{"formula": "Sc5Si3", "sg": "P63/mcm", "case": "Ti substituting for Sc (8-fold site), 1 in 30", "xc": "DFT (r2SCAN)", "cell parameter a [Å]": 7.872, "c-axis length [Å]": 5.805, "⟨d⟩ from the doped site to its 8 NNs [Å]": 2.778, "relative change in mean atomic volume [%]": -0.867}
{"formula": "SrPdSb", "sg": "I41md", "xc": "DFT (LDA)", "DOS near EF (about ±0.2 eV) [states/eV per atom]": 0.418}
{"formula": "RuRh2Co2", "sg": "P3m1", "case": "Au replacing Co (Au_Co) (next to 9 Co and 3 Rh), 25% Au", "xc": "DFT (r2SCAN)", "DOS near EF (about ±0.4 eV) [states/eV per atom]": 1.114, "spin polarization P close to the Fermi level [%]": -10.19, "M_tot per cell [μ_B]": 6.221, "largest local magnetic moment (spin contribution) [μ_B]": 1.975}
{"formula": "Ti2NiAl", "sg": "I4/mmm", "xc": "MEAM (force field)", "polycrystalline shear modulus in the Voigt-Reuss-Hill approximation [GPa]": 89.27, "Young's modulus (Voigt–Reuss–Hill average) [GPa]": 223.5, "elastic modulus C11 [GPa]": 262.3, "elastic modulus C12 [GPa]": 71.57, "elastic modulus C13 [GPa]": 114.1, "elastic modulus C33 [GPa]": 226.4}
{"formula": "Pd4AuSn", "sg": "C2/m", "case": "(110) surface plane, 7.1 Å film", "xc": "DFT (PBEsol)", "workfunction [eV]": 4.88}
{"formula": "VRu", "case": "film with its surfaces parallel to the (110) planes, about 8 Å thick, with Cu for the outermost Ru", "xc": "DFT (PBEsol)", "magnetic moment [μ_B/atom]": 0.60}
{"formula": "Au6AgSn8", "sg": "R-3", "case": "(0001) surface plane, 12.5 Å film", "xc": "hybrid DFT (HSE06)", "workfunction [eV]": 4.18}
{"formula": "Mg2SeTe", "sg": "R-3m", "case": "(11-20) surface, 6.0 Å film", "xc": "hybrid DFT (HSE06)", "calculated Eg [eV]": 0.62}
{"formula": "MoSCl3", "sg": "P-1", "case": "As replacing S (As_S), 1 in 8", "xc": "rVV10", "substitutional energy [eV]": 0.59}
{"formula": "Hf6PtSe2", "sg": "P31m", "xc": "DFT (r2SCAN)", "cell parameter a [Å]": 7.458, "c-axis length [Å]": 3.637}
{"formula": "PdNi2Sn4", "sg": "R-3m", "case": "(0001) surface plane, 8.9 Å film", "xc": "AM05", "remark": "doubtful: it includes the strain energy of another functional's geometry", "surface energy σ [J m-2]": 0.99}
{"formula": "In5AlAs6", "sg": "P3m1", "case": "neutral Al-on-As antisite defect (Al_As) (site 4 of 6), 36-atom cell", "xc": "DFT (PBEsol)", "remark": "doubtful", "M_tot per cell [μ_B]": 0.111, "largest local magnetic moment (spin contribution) [μ_B]": 0.006}
{"formula": "YSc2In3N6", "sg": "Cm", "case": "neutral N vacancy (next to 3 In, 2 Sc and 1 Y), 24-atom cell, from the pure elements", "xc": "WC", "remark": "doubtful: it includes the strain energy of another functional's geometry", "ΔEf [eV]": 2.74}
{"formula": "CdZn3S3Se", "sg": "Cm", "xc": "DFT (PBEsol)", "calculated widest band gap in the vicinity of the Fermi level [eV]": 1.498, "calculated ε(lowest unoccupied) − ε(highest occupied) [eV]": 1.498}
{"formula": "Mg2Y3Au3In", "sg": "Cm", "case": "Hg replacing Au (Hg_Au) (next to 2 In, 4 Mg and 3 Y), 1 in 9", "xc": "DFT (PBEsol)", "DOS near EF (about ±0.4 eV) [states/eV per atom]": 0.628}
{"formula": "K2AuCoO4", "sg": "Amm2", "xc": "r2SCAN+rVV10", "largest local magnetic moment (spin contribution) [μ_B]": 1.622}
{"formula": "HgB2C8N8", "sg": "P-3m1", "case": "ultrathin sheet, 2 layers", "xc": "DFT (LDA)", "energy of cleavage [J m-2]": 0.31}
{"formula": "MgLaGa2Al", "sg": "I-4m2", "case": "(100) surface, 6.5 Å film", "xc": "DFT (PBEsol)", "surface energy σ [J m-2]": 1.25}
{"formula": "SnGe5S4Se8", "case": "ultrathin sheet", "xc": "DFT (PBEsol)", "remark": "doubtful: the reference from which the result counts may be unsound", "E_mix (reference: Sn3S2Se4 and Ge3S2Se4 sheets of the same type) [meV/atom]": 7.700}
{"formula": "Ti4AgCu3Al4", "sg": "Amm2", "case": "neutral vacant Cu site (Va_Cu) (site 2 of 2), 36-atom cell, from the pure elements", "xc": "PET-OMat-S (machine-learned potential)", "ΔEf [eV]": 1.41}
{"formula": "ScGaN2", "sg": "C2/m", "case": "(010) surface plane, 6.2 Å film", "xc": "hybrid DFT (HSE06)", "remark": "doubtful: the cells may differ in a second way, such as a distortion that only some of them made, so their differences needn't come from the stated change", "CBM depth below vacuum [eV]": 2.84}
{"formula": "D022 VPt3", "sg": "I4/mmm", "case": "Ir substituting for V, 12.5% Ir", "xc": "PBEsol+DMFT", "highest long-lived on-site d-electron moment in the paramagnetic (PM) phase [μ_B]": 0.744, "instantaneous d-shell moment (maximum over sites) [μ_B]": 2.010}
{"formula": "Ta5WC6", "sg": "C2/m", "case": "neutral vacant Ta site (Va_Ta) (site 2 of 3), 36-atom cell", "xc": "DFT (r2SCAN)", "DOS near EF (about ±0.4 eV) [states/eV per atom]": 0.241}
{"formula": "KSrBr3", "sg": "R-3", "case": "neutral Sr vacancy, 30-atom cell", "xc": "DFT (LDA)", "calculated widest band gap in the vicinity of the Fermi level [eV]": 1.999, "calculated ε(lowest unoccupied) − ε(highest occupied) [eV]": 1.999}